Computed values

* Ge [Ia-3], neutral interstitial carbon atom, 32-atom cell: DFT-PBE D(E) averaged from about 0.4 eV below to about 0.4 eV above E$_F$ 0.209 states/eV per atom
* CSi$_5$ [P-6m2], antimony dopant on a silicon site (site 5 of 5), 1 in 30: GFN1-xTB (tight binding) (remark: doubtful: this method may have relaxed the cell to another structure than the given one) D(E) averaged from about 0.4 eV below to about 0.4 eV above E$_F$ 0.184 states/eV per atom
* h-ZrRuP [P-62m]: DFT-PBE D(E) averaged from about 0.4 eV below to about 0.4 eV above E$_F$ 0.531 states/eV per atom
* Ni$_4$Pt$_3$Fe$_2$Mn$_3$ [Pm]: DFT-r2SCAN (remark: not the ground state) D(E) averaged from about 0.4 eV below to about 0.4 eV above E$_F$ 0.762 states/eV per atom, electron spin polarization in an energy window around E$_F$ -39.15 %, highest spin moment of any atom 3.677 μB